In3BP4 in P-43m; LDA (remark: doubtful: it includes the strain energy of another functional's geometry); InP–BP mixing energy (F-43m endmembers as reference) 201.7 meV atom⁻¹